Computed values

Compound & Space group & Method & Formation enthalpy [eV/atom] \\
\hline
Tl3BSe2S & P21/m, no. 11 & r2SCAN+rVV10 & -0.42 \\